Calculated properties

formula, space group, functional, result
SrGa₂P₄O₁₄, P1̄, DFT (r2SCAN), nearest neighbours (P–O) 1.50 Å; nearest neighbours (Ga–O) 1.91 Å; nearest neighbours (Sr–O) 2.47 Å
KCdPuCl6, P-31c, r2SCAN+U, nearest neighbours (Cd–Cl) 2.65 Å; nearest neighbours (Pu–Cl) 2.74 Å; nearest neighbours (K–Cl) 3.15 Å
Zn₂Pd₈Zr, C2/m, DFT (r2SCAN), nearest neighbours (Pd–Zn) 2.58 Å; nearest neighbours (Zr–Pd) 2.71 Å
Cu₂AgTl₂Br₆, C2/m, r2SCAN+rVV10, nearest neighbours (Cu–Br) 2.32 Å; nearest neighbours (Ag–Br) 2.66 Å; nearest neighbours (Tl–Br) 3.29 Å
C₁₇H₁₂Cl₂N₂O₂S₂, P1̄, r2SCAN+rVV10, nearest neighbours (C–H) 1.08 Å; nearest neighbours (C–O) 1.21 Å; nearest neighbours (C–N) 1.28 Å; nearest neighbours (C–C) 1.38 Å; nearest neighbours (C–Cl) 1.73 Å; nearest neighbours (C–S) 1.74 Å
Fe₄Cu₂CaBa₄F₂₈, C2, r2SCAN+U, nearest neighbours (Cu–F) 1.76 Å; nearest neighbours (Fe–F) 1.83 Å; nearest neighbours (Ca–F) 2.27 Å; nearest neighbours (Ba–F) 2.53 Å
Fr2(OH)Br, P21/m, r2SCAN+rVV10, nearest neighbours (O–H) 0.97 Å; nearest neighbours (Fr–O) 2.89 Å; nearest neighbours (H–Br) 3.28 Å
CuMnYSi₂, I4̄m2, DFT (r2SCAN), nearest neighbours (Si–Si) 2.38 Å; nearest neighbours (Cu–Si) 2.42 Å; nearest neighbours (Mn–Si) 2.42 Å; nearest neighbours (Y–Si) 3.06 Å
NaRb₃F₄, I4/mmm, DFT (r2SCAN), nearest neighbours (Na–F) 2.27 Å; nearest neighbours (Rb–F) 2.72 Å
Ir₃MgLa₂P₄, P4̄m2, DFT (r2SCAN), nearest neighbours (Ir–P) 2.36 Å; nearest neighbours (Mg–P) 2.55 Å; nearest neighbours (La–P) 3.15 Å
Ir₂CeB₂, Fddd, DFT (r2SCAN), nearest neighbours (Ir–B) 2.08 Å; nearest neighbours (Ce–B) 3.02 Å
NaAtO₂F₂, Cmcm, DFT (r2SCAN), nearest neighbours (At–O) 1.92 Å; nearest neighbours (At–F) 2.12 Å; nearest neighbours (Na–O) 2.31 Å
Mg₂CaSrSi₂, P3̄m1, DFT (r2SCAN), nearest neighbours (Mg–Si) 2.69 Å; nearest neighbours (Ca–Mg) 3.10 Å; nearest neighbours (Sr–Si) 3.44 Å
Sr3Rh2Sb4, C2/m, r2SCAN+rVV10, nearest neighbours (Rh–Sb) 2.61 Å; nearest neighbours (Sr–Rh) 3.23 Å; nearest neighbours (Sr–Sb) 3.33 Å
alpha-Na₃Sc₂P₃O₁₂, -, DFT (r2SCAN), nearest neighbours (P–O) 1.53 Å; nearest neighbours (Sc–O) 2.02 Å; nearest neighbours (Na–O) 2.34 Å
ZrGaBa₂Te₅, Cmc2₁, r2SCAN+rVV10, nearest neighbours (Ga–Te) 2.59 Å; nearest neighbours (Zr–Te) 2.84 Å; nearest neighbours (Ba–Te) 3.45 Å